Computed values

Crystal  Symmetry  Case  Functional  Remark  Result
wurtzite GaN  -  defect pair of boron substituting for gallium and indium substituting for gallium (B_{Ga}–In_{Ga}), ground-state structure at each charge state q  HSE06 hybrid DFT  not checked against measurements  defect level E(+1/0) − E_v, hydrostatic strain with ΔV/V₀ = +1.5% 0.260 eV; (+1/0) charge transition level above the VBM at -2% biaxial strain in the (001) plane 0.016 eV; (+1/0) charge transition level above the VBM at +2% biaxial strain in the (001) plane 0.065 eV; ε(+1/0) − E_VBM for the lowest-energy orientation under [100] uniaxial stress at -1% strain 0.075 eV; ε(+1/0) − E_VBM for the lowest-energy orientation under [100] uniaxial stress at +1% strain 0.110 eV
4H-SiC  P63mc  As on Si's site next to N on C's site, in its lowest form at each charge  HSE06 hybrid DFT  the pair may not be bound; not checked against measurements  defect level E(+2/+1) − E_v, hydrostatic strain with ΔV/V₀ = +1.5% 1.716 eV; (+2/+1) charge transition level above the VBM at +2% biaxial strain in the (001) plane 1.440 eV; ε(+2/+1) − E_VBM for the lowest-energy orientation under [100] uniaxial stress at -1% strain 1.701 eV; ε(+2/+1) − E_VBM for the lowest-energy orientation under [100] uniaxial stress at +1% strain 1.664 eV